Task: estimate the GGA-PBEsol result for a substitutional Pd impurity at the Au site (Pd_Au) in AuCu3 (Pmmm) (1 in 8).
Answer: substitution energy E_sub -0.3 eV